Task: estimate the HSE06 result for monoclinic MnPtSeS3 (space group Pm) (remark: not the ground state).
Answer: highest spin magnetic moment among all atomic sites 3.592 μ_B

Q: What does HSE06 give for trigonal BaScV2O8 (space group P-3m1)?
A: The highest spin magnetic moment among all atomic sites is 0.184 μ_B.

Q: What does LDA give for MnPtSe4 (space group C2/m) (remark: not the ground state; doubtful: the moment doesn't fit the electron count, so bands are partly filled on this k-mesh)?
A: The highest spin magnetic moment among all atomic sites is 2.942 μ_B.

Q: What does BEEF-vdW give for NaLiReI6 (space group P312) (remark: not the ground state)?
A: The highest spin magnetic moment among all atomic sites is 2.262 μ_B.